At the WC level, a 2D form of NbSnS2Se2 shows a work function of 5.58 eV. According to MS2, a 2D form of NiSBr has a work function of 5.13 eV. At the PBE level, a 2D form of MoS2 (+2% equibiaxial in-plane strain) shows a work function of 5.85 eV. At the WC level, a sheet of HfNbSe4 (+0.5% uniaxial strain in its plane, at right angles to a shortest lattice vector) shows a work function of 5.08 eV. According to LDA, a sheet of TiTaS2Te2 (-2% biaxial strain in its plane) has a work function of 4.82 eV. At the PBE level, a 2D form of ZrSnSSe3 shows a work function of 5.91 eV. At the PBEsol level, a 2D form of MoReSe4 (-1.5% equibiaxial in-plane strain) shows a work function of 4.30 eV. At the PBE+SOC level, a 2D form of MoReS2Se2 (uniaxial strain of +4.5% in the sheet plane, transverse to the shortest primitive vector) (remark: doubtful) shows a work function of 4.87 eV. According to PBE, a 2D form of Pt3Te2 (+2% equibiaxial in-plane strain) has a work function of 4.10 eV. According to PBE, a sheet of MgP2ZrS6 (on the lattice of MgP2TiS6) (remark: doubtful: the cells may be in different spin or electronic states, so their differences needn't come from the stated change) has a work function of 4.14 eV. According to PBE, a 2D form of ReSSe (at the lattice parameters of VSSe) has a work function of 4.58 eV. At the vdW-DF-C09 level, a 2D form of NbPtS4 (+2.4% equibiaxial in-plane strain) shows a work function of 5.38 eV. At the LDA level, a sheet of NbSSe (+4.5% uniaxial strain in its plane, at right angles to a shortest lattice vector, other dimensions held) (remark: doubtful) shows a work function of 5.95 eV. According to PBEsol, a 2D form of ReSTe (at the lattice parameters of NbSTe) (remark: doubtful) has a work function of 3.58 eV. According to PBE, a sheet of MoReTe4 has a work function of 4.41 eV. According to PBEsol, a 2D form of Mn2P2S3Te3 (+1% equibiaxial in-plane strain) (remark: doubtful) has a work function of 4.89 eV.